| Crystal | Case | Functional | Remark | Quadrupole coupling C_Q of ¹⁷O [MHz] |
|---|---|---|---|---|
| low-density amorphous structure of InGaZnO₄ at 5.53 grams per cubic centimetre | O atom (bonded to 3 In and 1 Zn at 2.12 to 2.18 Å), undefected host, quenched structure no. 6 | LAK on r2SCAN geometries | such values missed their lab check; a learned potential made the glass | 2.38 |